At the transition-state theory on optB88-vdW//r²SCAN+rVV10 level, tricarbonyl(2,3-dimethylbutadiene)ruthenium adsorbed on a full inhibitor layer of butylphosphonic acid (bound by BuPO3H2 → PC4H10O3* + ½ H2; 5.6 per nm²) on pristine TiN(100) (surface cell area 1.78 nm², p = 10 Pa) (remark: not checked against measurements; with estimated vibrations) shows a log10 of the equilibrium site occupancy (fraction of sites) by the intact molecule at 250 °C, neglecting reactions of -9.5.
According to transition-state theory on ωB97M-V//r²SCAN+rVV10, (cyclopentadienyl)tris(dimethylamido)hafnium adsorbed on a full inhibitor layer of trimethoxy(propyl)silane (bound by Si(nPr)(OMe)3 + H* → SiC5H13O2* + CH4O; 2.5 per nm²), less one molecule per cell, on amorphous HfO2 with 6.7 OH per nm² (1.19 nm² cell, gas at 10 Pa) (remark: not checked against measurements; one patch of a glass that a learned potential made; with estimated vibrations) has a log10 of the equilibrium site occupancy (fraction of sites) by the intact molecule at 250 °C, neglecting reactions of -4.7.
At the transition-state theory on r²SCAN+rVV10 level, H2O adsorbed on a full inhibitor layer of (dimethylamino)trimethylsilane (bound by SiMe3(NMe2) + H* → SiC3H9* + C2H7N; 0.7 per nm²) on methylated amorphous SiO2 with 2.8 Si-CH3/nm² and 1.4 OH/nm² (model of SiOCH) (surface cell area 1.45 nm², p = 10 Pa) (remark: this method missed its lab check on layers' densities and losses; one patch of a glass that a learned potential made; the slab may have a lower form) shows a log10 of the equilibrium site occupancy (fraction of sites) by the intact molecule at 250 °C, neglecting reactions of -7.4.
At the transition-state theory on rev-vdW-DF2//r²SCAN+rVV10 level, bis(2,4-dimethylpentadienyl)ruthenium adsorbed on a full inhibitor layer of aniline (bound by aniline → C6H6N* + ½ H2; 1.9 per nm²), less one molecule per cell, on bare Ru(0001) slab (surface cell area 1.57 nm², p = 10 Pa) (remark: not checked against measurements; with estimated vibrations) shows a log10 of the equilibrium site occupancy (fraction of sites) by the intact molecule at 250 °C, neglecting reactions of 0.0.
At the transition-state theory on rev-vdW-DF2//r²SCAN+rVV10 level, tris(dimethylamino)silane adsorbed on amorphous Si3N4 film surface with NH2 and NH site densities of 4.3 and 4.3 nm⁻², respectively (surface cell area 1.16 nm², p = 10 Pa) (remark: not checked against measurements; one patch of a glass that a learned potential made; the reference surface relaxed to a lower form; the slab has a lower form) shows a log10 of the equilibrium site occupancy (fraction of sites) by the intact molecule at 250 °C, neglecting reactions of -8.2.
According to transition-state theory on ωB97M-V//r²SCAN+rVV10, tricarbonyl(cycloheptatriene)molybdenum adsorbed on a full inhibitor layer of bis(dimethylamino)dimethylsilane (bound by SiMe2(NMe2)2 + H* → SiC4H12N* + C2H7N; 1.8 per nm²) on OH-terminated amorphous Al2O3 (7.2 OH nm⁻²) (surface cell area 1.11 nm², p = 10 Pa) (remark: not checked against measurements; one patch of a glass that a learned potential made; the slab has a lower form; with estimated vibrations) has a log10 of the equilibrium site occupancy (fraction of sites) by the intact molecule at 250 °C, neglecting reactions of -7.7.
At the transition-state theory on optB88-vdW//r²SCAN+rVV10 level, bis(cyclopentadienyl)dihydridomolybdenum adsorbed on a full inhibitor layer of butanethiol (bound by BuSH → C4H9* + S* + ½ H2; 2.7 per nm²) on bare W(110) (1.48 nm² cell, gas at 10 Pa) (remark: not checked against measurements; with estimated vibrations) shows a log10 of the equilibrium site occupancy (fraction of sites) by the intact molecule at 250 °C, neglecting reactions of -5.6.
According to transition-state theory on rev-vdW-DF2//r²SCAN+rVV10, bis(tert-butylimido)bis(dimethylamido)molybdenum adsorbed on a full inhibitor layer of trimethoxy(propyl)silane (bound by Si(nPr)(OMe)3 → SiC5H13O2* + CH2O* + ½ H2; 2.0 per nm²) on bare Mo(110) slab (surface cell area 1.54 nm², p = 10 Pa) (remark: not checked against measurements; with estimated vibrations) has a log10 of the equilibrium site occupancy (fraction of sites) by the intact molecule at 250 °C, neglecting reactions of -9.3.
At the transition-state theory on rev-vdW-DF2//r²SCAN+rVV10 level, bis(cyclopentadienyl)ruthenium adsorbed on a full inhibitor layer of acetylacetone (enol) (bound by Hacac → C5H7O2* + ½ H2; 2.7 per nm²) on bare Cu(111) (1.48 nm² cell, gas at 10 Pa) (remark: not checked against measurements; the inhibitors move aside, over an unknown barrier; with estimated vibrations) shows a log10 of the equilibrium site occupancy (fraction of sites) by the intact molecule at 250 °C, neglecting reactions of -9.6.
At the transition-state theory on optB88-vdW//r²SCAN+rVV10 level, AsH3 adsorbed on a-Si2N2O with mixed termination (1.7 NH2 + 3.4 OH + 3.4 NH per nm²) (surface cell area 1.18 nm², p = 10 Pa) (remark: not checked against measurements; one patch of a glass that a learned potential made; the slab has a lower form) shows a log10 of the equilibrium site occupancy (fraction of sites) by the intact molecule at 250 °C, neglecting reactions of -8.0.